Calculated properties

Task: estimate the vdW-DF2 result for WVO4 [Cmmm].
Answer: DOS at the Fermi level 0.430 states/eV per atom, spin polarisation near the Fermi level 76.59 % and maximum local spin moment 1.812 μ_B

Q: What does DFT (PBE) give for NiSiN2 [P3m1] (+4.5% shear deformation between [11-20] and [0001])?
A: The DOS at the Fermi level is 0.610 states/eV per atom and the mean carrier speed at the Fermi energy is 2.483 10⁵ m/s.

Task: estimate the PBEsol+U result for Pr2MnTiO6 [Fm-3m] (remark: not the ground state).
Answer: DOS at the Fermi level 1.389 states/eV per atom, spin polarisation near the Fermi level 100 % and maximum local spin moment 3.724 μ_B

Q: What does DFT (LDA) give for WVS2Te2 [P3m1]?
A: The DOS at the Fermi level is 0.364 states/eV per atom, the spin polarisation near the Fermi level is -52.88 % and the maximum local spin moment is 0.567 μ_B.

Task: estimate the vdW-DF-cx result for NaScBi2Sb2 [Amm2] (remark: doubtful).
Answer: DOS at the Fermi level 0.504 states/eV per atom

Task: estimate the revPBE result for Ti3Ni3SiGe2 [P-62m].
Answer: DOS at the Fermi level 0.667 states/eV per atom

Q: What does DFT (PBEsol) give for TiWAl [P-6m2]?
A: The DOS at the Fermi level is 0.454 states/eV per atom and the mean carrier speed at the Fermi energy is 5.028 10⁵ m/s.

Q: What does DFT (r2SCAN) give for Pr2ZnTiO6 [Fm-3m]?
A: The DOS at the Fermi level is 2.151 states/eV per atom, the spin polarisation near the Fermi level is 100 % and the maximum local spin moment is 1.978 μ_B.

Task: estimate the LAK result for MnWSb2 [P-3m1] (on the lattice of VWSb2).
Answer: DOS at the Fermi level 0.323 states/eV per atom and maximum local spin moment 3.809 μ_B

Measurements on Pt (Fm-3m) find a shear modulus of 62.2 GPa, a Young's modulus of 173 GPa (fcc, 293 K), a C11 of 347 GPa (cubic, single crystal, 298 K) and a C12 of 251 GPa (cubic, single crystal, 298 K).
Q: What does DFT (PBE) give for Pt?
A: The DOS at the Fermi level is 1.873 states/eV per atom, the mean carrier speed at the Fermi energy is 4.288 10⁵ m/s, the Voigt–Reuss–Hill shear modulus is 66.51 GPa, the E_VRH is 183.6 GPa, the single-crystal elastic constant C11 is 323.0 GPa and the single-crystal elastic constant C12 is 222.7 GPa.

Task: estimate the rev-vdW-DF2 result for Sn2CGe [P-4m2].
Answer: DOS at the Fermi level 0.154 states/eV per atom and mean carrier speed at the Fermi energy 3.713 10⁵ m/s

Q: What does DFT (PBE) give for rock-salt VC [Fm-3m]?
A: The DOS at the Fermi level is 0.575 states/eV per atom and the mean carrier speed at the Fermi energy is 4.611 10⁵ m/s.

Task: estimate the RPBE result for Cu5NiSn2 [Amm2] (at 5 gigapascals).
Answer: DOS at the Fermi level 0.375 states/eV per atom

Task: estimate the DFT (PBE) result for ZrHfCu2 [Pmma] (at 8 gigapascals) (remark: doubtful: the k-mesh, or the interpolation on it, may be too coarse).
Answer: DOS at the Fermi level 0.899 states/eV per atom

Q: What does RPBE give for Zr4In2BO [P-3m1] (at 8 gigapascals)?
A: The DOS at the Fermi level is 0.551 states/eV per atom.

Q: What does optB88-vdW give for TaV2 [Fd-3m] (on the lattice of ZrV2)?
A: The DOS at the Fermi level is 2.077 states/eV per atom.

Q: What does DFT (PBE) give for B1 ZrN?
A: The DOS at the Fermi level is 0.318 states/eV per atom and the mean carrier speed at the Fermi energy is 10.68 10⁵ m/s.

Task: estimate the revPBE result for NbC [Fm-3m] (on the lattice of ZrC).
Answer: DOS at the Fermi level 0.439 states/eV per atom and mean carrier speed at the Fermi energy 7.129 10⁵ m/s

Q: What does revPBE give for InGaSbAs [R3m]?
A: The DOS at the Fermi level is 0.095 states/eV per atom.

Q: What does DFT (PBE) give for CaCu5 [F-43m] (remark: doubtful: the k-mesh, or the interpolation on it, may be too coarse)?
A: The DOS at the Fermi level is 0.542 states/eV per atom.

Task: estimate the DFT (PBE) result for SnAl [P63/mmc] (remark: doubtful).
Answer: DOS at the Fermi level 0.442 states/eV per atom and mean carrier speed at the Fermi energy 6.767 10⁵ m/s

Task: estimate the rev-vdW-DF2 result for Pb2BiVO6 [P4/mmm] (at 3 GPa) (remark: not the ground state; doubtful).
Answer: DOS at the Fermi level 0.143 states/eV per atom

Task: estimate the DFT (PBE) result for B1 TaC.
Answer: DOS at the Fermi level 0.323 states/eV per atom and mean carrier speed at the Fermi energy 9.535 10⁵ m/s

Task: estimate the DFT (PBEsol) result for PbSn9 [C2].
Answer: DOS at the Fermi level 0.462 states/eV per atom

Q: What does DFT (LDA) give for HfN [Fm-3m] (in the TiN lattice)?
A: The DOS at the Fermi level is 0.241 states/eV per atom and the mean carrier speed at the Fermi energy is 13.13 10⁵ m/s.

Q: What does DFT (r2SCAN) give for ScBSb2 [P3m1]?
A: The DOS at the Fermi level is 0.699 states/eV per atom and the mean carrier speed at the Fermi energy is 2.640 10⁵ m/s.

Q: What does DFT (LDA) give for an ultrathin sheet of GaSc3SeTe5 (remark: doubtful)?
A: The DOS at the Fermi level is 0.294 states/eV per atom.

Q: What does DFT (PBEsol) give for InBP2 [R3m] (at 4.5 GPa)?
A: The DOS at the Fermi level is 0.189 states/eV per atom and the mean carrier speed at the Fermi energy is 4.832 10⁵ m/s.

Q: What does DFT (PBE) give for IrMoO4 [Cmmm] (remark: not the ground state)?
A: The DOS at the Fermi level is 0.372 states/eV per atom and the spin polarisation near the Fermi level is 23.00 %.

Task: estimate the LDA (VWN) result for MnPtPd2Fe4 [Pmmm].
Answer: DOS at the Fermi level 0.994 states/eV per atom, spin polarisation near the Fermi level -57.16 % and maximum local spin moment 3.304 μ_B

Q: What does DFT (PBEsol) give for AuMn [Pm-3m] (on the lattice of VMn)?
A: The DOS at the Fermi level is 1.121 states/eV per atom, the mean carrier speed at the Fermi energy is 3.594 10⁵ m/s, the spin polarisation near the Fermi level is -56.95 %, the single-crystal elastic constant C11 is 407.6 GPa, the single-crystal elastic constant C12 is 470.5 GPa and the single-crystal elastic constant C44 is 226.7 GPa.

Task: estimate the AM05 result for TaNbC2 [P-6m2] ((10-10) plane strained biaxially by +2.25%).
Answer: DOS at the Fermi level 0.832 states/eV per atom and mean carrier speed at the Fermi energy 3.613 10⁵ m/s